r²SCAN+rVV10 run on C16H12Cl2CoN8 in P-1, no. 2 finished: mean electron mass = 6.90 electron masses
r²SCAN+rVV10 run on Cs2RbInP2 in Ibam, no. 72 finished: quadrupole coupling size (Rb) = 30.5 MHz, highest NQR line (Rb) = 15.4 MHz, field gradient Vzz (In) = -1.15 ×10²¹ V/m², field gradient's asymmetry (In) = 0.68, quadrupole coupling size (In) = 21.4 MHz, highest NQR line (In) = 3.43 MHz
r²SCAN+rVV10 run on RbPbSb in P63mc, no. 186 finished: distance to the next valence band = 0.49 eV
r²SCAN+U run on BiNiF6 in P312, no. 149 finished: magnetisation = 0.12 T, spin polarisation at Fermi level = -63 %
r²SCAN+U run on FrCo(SO4)2 in P-1, no. 2 finished: net moment = 0.00 μB per atom
r2SCAN run on ZrAg2Zn3 in P4/mmm, no. 123 (remark: metallic, and in good metals electrons carry most of the heat) finished: bulk over shear modulus = 2.97, longitudinal sound speed = 4.29 km/s, transverse sound speed = 2.07 km/s, mean sound speed = 2.32 km/s, Debye temperature = 272 K, minimum lattice thermal conductivity = 0.72 W/(m K)
r2SCAN run on SrGaO2Cl in C2/m, no. 12 finished: electron density of states mass = 0.42 m_e, effective density of conduction states at 300 K = 6.9e+18 per cm³, distance to the next conduction band = 2.04 eV, hole mass = 5.3 m_e, hole density of states mass = 13 m_e, effective density of valence states at 300 K = 1.2e+21 per cm³
r2SCAN run on Ca2Ni12As7 in P-6 finished: elastic constant (C11) = 222 GPa, elastic constant (C12) = 120 GPa, elastic constant (C13) = 100 GPa, elastic constant (C33) = 208 GPa, elastic constant (C44) = 34.6 GPa